DFT results

Calculations on WNb2ZrC4 in R3m with PET-OMAD-S (machine-learned potential) yield a formation energy per atom of -0.55 eV atom⁻¹.